Simulation summary

Compound & Method & Remark & Result \\
\hline
non-crystalline As$_7$Sb$_{23}$Te$_{41}$S$_{29}$ & r2SCAN with HSE06's shift & a learned potential made the glass; this method failed a lab check: Tauc gap, between like materials & theoretical Tauc gap 0.836 eV \\
non-crystalline (HfO$_2$)$_{0.907}$(Ta$_2$O$_5$)$_{0.093}$ & r2SCAN with HSE06's shift & a learned potential made the glass & theoretical Tauc gap 5.07 eV; refractive index at 633 nm 2.092 \\
amorphous Si68B16P16 oxide & r2SCAN with HSE06's shift & a learned potential made the glass & theoretical Tauc gap 7.88 eV; refractive index at 633 nm 1.471 \\
non-crystalline (Ta$_2$O$_5$)$_{0.398}$(ZrO$_2$)$_{0.438}$(Bi$_2$O$_3$)$_{0.164}$ & r2SCAN with HSE06's shift & a learned potential made the glass & theoretical Tauc gap 4.39 eV; refractive index at 633 nm 2.188 \\
non-crystalline (Ta$_2$O$_5$)$_{0.573}$(SiO$_2$)$_{0.387}$(Al$_2$O$_3$)$_{0.04}$ & r2SCAN with HSE06's shift & a learned potential made the glass & theoretical Tauc gap 4.85 eV; refractive index at 633 nm 1.895 \\
non-crystalline (HfO$_2$)$_{0.45}$(TiO$_2$)$_{0.39}$(ZrO$_2$)$_{0.16}$ & r2SCAN with HSE06's shift & a learned potential made the glass & theoretical Tauc gap 4.26 eV; refractive index at 633 nm 2.203 \\
non-crystalline Ge$_{47}$As$_{15}$Te$_{29}$S$_9$ & r2SCAN with HSE06's shift & a learned potential made the glass; this method failed a lab check: Tauc gap, between like materials & theoretical Tauc gap 0.427 eV \\
amorphous Sr39Ta31Zr30 oxide & r2SCAN with HSE06's shift & a learned potential made the glass & theoretical Tauc gap 5.07 eV; refractive index at 633 nm 1.963 \\
non-crystalline Ba$_{0.39}$Al$_{0.33}$Si$_{0.18}$B$_{0.1}$O$_{0.787}$N$_{0.405}$ & r2SCAN with HSE06's shift & a learned potential made the glass & theoretical Tauc gap 3.86 eV; refractive index at 633 nm 1.840 \\
amorphous Al52Nb29Hf14Si5 oxide & r2SCAN with HSE06's shift & a learned potential made the glass & theoretical Tauc gap 4.54 eV; refractive index at 633 nm 1.911 \\
non-crystalline (SiO$_2$)$_{0.739}$(BaO)$_{0.174}$(Al$_2$O$_3$)$_{0.054}$(P$_2$O$_5$)$_{0.033}$ & r2SCAN with HSE06's shift & a learned potential made the glass & theoretical Tauc gap 6.73 eV; refractive index at 633 nm 1.560 \\
non-crystalline Al$_{0.59}$Si$_{0.41}$O$_{0.749}$N$_{0.638}$ & r2SCAN with HSE06's shift & a learned potential made the glass & theoretical Tauc gap 4.88 eV; refractive index at 633 nm 1.835 \\
non-crystalline Sn$_{15}$Ge$_{50}$S$_{35}$ & r2SCAN with HSE06's shift & a learned potential made the glass; this method failed a lab check: Tauc gap, between like materials & theoretical Tauc gap 0.641 eV \\
non-crystalline (TiO$_2$)$_{0.817}$(Ga$_2$O$_3$)$_{0.136}$(Ta$_2$O$_5$)$_{0.047}$ & r2SCAN with HSE06's shift & a learned potential made the glass & theoretical Tauc gap 4.13 eV; refractive index at 633 nm 2.265 \\
non-crystalline (SiO$_2$)$_{0.806}$(Al$_2$O$_3$)$_{0.075}$(ZnO)$_{0.118}$ & r2SCAN with HSE06's shift & a learned potential made the glass & theoretical Tauc gap 5.84 eV; refractive index at 633 nm 1.524 \\
amorphous Nb92Al8 oxide & r2SCAN with HSE06's shift & a learned potential made the glass & theoretical Tauc gap 4.24 eV \\